{"formula": "Ge2Te3", "sg": "P-31m", "xc": "r2SCAN+rVV10", "ρ_calc [g/cm3]": 5.22, "energy relative to competing phases [meV atom⁻¹]": 33, "crystal binding energy relative to isolated atoms [eV atom⁻¹]": 3.15}
{"formula": "Ce₂BiTe", "sg": "P4/mmm, no. 123", "xc": "a learned potential, on slabs that it relaxed and DFT didn't", "area-weighted surface energy of the Wulff shape (MLIP-relaxed slabs, no DFT relaxation) [J/m2]": 0.618, "area fraction of the dominant facet family in the Wulff shape (MLIP-relaxed slabs, no DFT relaxation) [%]": 68, "Wulff shape flatness (MLIP-relaxed slabs, no DFT relaxation)": 1, "elongation of the Wulff polyhedron based on surface slabs relaxed by a machine-learned force field instead of DFT": 1.05, "Wulff shape sphericity (MLIP-relaxed slabs, no DFT relaxation)": 0.81}
{"formula": "kesterite Ag₂ZnGeS₄", "sg": "I4̄, no. 82", "xc": "HSE06", "calculated minimum direct band gap [eV]": 2.16, "calculated electronic band gap Eg with SOC included [eV]": 2.15, "experiment": "Ag2ZnGeS4 (tetragonal, I-42m): band gap 2.5 eV"}
{"formula": "Sb₃O₂F₅(010) surface", "sg": "P2/c, no. 13", "xc": "r2SCAN+rVV10", "semilocal EA [eV]": 2.75, "depth of the valence band maximum below the vacuum level in semilocal DFT [eV]": 6.88}